Simulation summary

CaPdO3 in Cmcm
functional: MS2
energy of formation: -1.74 eV/atom

Mn3Pt in Pm-3m, (111) surface, 8.3 Å film
functional: CHGNet 0.3.0 (machine-learned potential)
surface energy: 1.12 J/m2